ωB97M-V//ωB97X-D3(BJ) predicts that the gas-phase dissociation VH(vinyl)3⁺ (rearranged) → V(vinyl)3⁺ (rearranged) + H (remark: not checked against measurements) has a dissociation energy at 0 K of 4.38 eV.
one-shot HSE06 on r2SCAN+rVV10 orbitals and geometries predicts that a freestanding (0001)-oriented film of wurtzite GaN (P63mc, 7 cation layers thick) (p(2×2), +P face capped with 3 OH⁻ and −P face with 3 H⁺, 1 Y on Ga sites per 35 Å², dopants in the central layers) (remark: not checked against measurements; sensitive to the arrangement of H; the k-mesh can miss a band edge) has an ionisation energy (polarization's positive face) of 5.72 eV, an ionisation energy (polarization's negative face) of 4.87 eV, an electron affinity (polarization's positive face) of 2.64 eV, an electron affinity (polarization's negative face) of 1.79 eV and a calculated band gap (counting any surface states) of 3.08 eV.
r2SCAN+rVV10 predicts that the reaction Hf(CH3CN)* + CH3CN(g) → Hf(CH3CN)2* at a top Hf atom (originally bonded to 6 F; already out on the surface, 6.3 Å from its lattice site) on fluorine-terminated m-HfO2(-111) with a F surface density of 18.3 nm⁻² (1.31 nm² supercell with the surface rebuilt) (remark: not checked against measurements; the surface has many rebuilt forms, and lower ones may exist; the surface is metastable, as it has a lower form) has a reaction energy of the ligand's uptake of -1.62 eV.
binary-encounter-Bethe (BEB) theory on G0W0 levels//ωB97X-D3(BJ) predicts that gaseous CdF (name: cadmium monofluoride) (remark: this method missed its lab check) has a peak total electron-impact ionization cross section of 6.07 Å².